Calculations on the point defect Sb_As in AlAs (zero net charge) with HSE06 yield a Sb-Al bond length (4 nearest Al atoms) of 2.59 Å and a Sb–Al bond-stretching force constant (4 nearest Al neighbours) of 6.6 eV/Å². With PBEsol, we obtain for the point defect Sb_P in zincblende AlP (zero net charge) a Sb-Al bond length (4 nearest Al atoms) of 2.57 Å and a Sb–Al bond-stretching force constant (4 nearest Al neighbours) of 7.0 eV/Å².